Crystal; System; Method; Result
isolated neutral N–Ar atom pair; lowest electronic state found, unrestricted calculation; scalar-relativistic r2SCAN; "⟨S²⟩(R = 2.4 Å) 3.76; ⟨S²⟩(R = 2.6 Å) 3.75; ⟨S²⟩(R = 2.8 Å) 3.75; ⟨S²⟩(R = 3 Å) 3.75"
isolated neutral Na–Rh atom pair; lowest electronic state found, unrestricted calculation; scalar-relativistic r2SCAN; "⟨S²⟩(R = 1.1 Å) 0.00; ⟨S²⟩(R = 1.2 Å) 0.00; ⟨S²⟩(R = 1.3 Å) 0.00; ⟨S²⟩(R = 1.4 Å) 0.00; ⟨S²⟩(R = 1.5 Å) 0.00; ⟨S²⟩(R = 1.6 Å) 0.44"
isolated neutral He–Ne atom pair; lowest electronic state found, unrestricted calculation; scalar-relativistic r2SCAN; "⟨S²⟩(R = 0.6 Å) 0.00; ⟨S²⟩(R = 0.7 Å) 0.00; ⟨S²⟩(R = 0.8 Å) 0.00; ⟨S²⟩(R = 0.9 Å) 0.00; ⟨S²⟩(R = 1 Å) 0.00; ⟨S²⟩(R = 1.1 Å) 0.00"
isolated neutral H–Mo atom pair; lowest electronic state found, unrestricted calculation; scalar-relativistic r2SCAN; "⟨S²⟩(R = 0.6 Å) 8.75; ⟨S²⟩(R = 0.7 Å) 8.75; ⟨S²⟩(R = 0.8 Å) 8.75; ⟨S²⟩(R = 0.9 Å) 8.75; ⟨S²⟩(R = 1 Å) 8.75; ⟨S²⟩(R = 1.1 Å) 8.75"